DFT results

We ran HSE06 on r2SCAN geometries on an O atom (bonded to 2 In and 2 Zn; 2.59 Å from the defect) at an O vacancy holding one H (charge +1; as H on metal; the missing O was bonded to 3 In and 1 Zn; nearest metals In at 2.0 Å, In at 2.3 Å, Zn at 2.6 Å, In at 2.7 Å and In at 3.6 Å) in amorphous InZnO_x (In/Zn = 1/3) (remark: such values missed their lab check; a learned potential made the glass) and found that its ¹⁷O C_Q is -3.52 MHz.

We ran RPBE on S diffusion along the (10-13)[1-210] symmetric tilt grain boundary in hcp Ru (remark: the same calculation in r2SCAN missed its lab check) and found that its energy change on segregation from the lowest-energy site in bulk Ru (negative if energetically favourable) is -1.25 eV.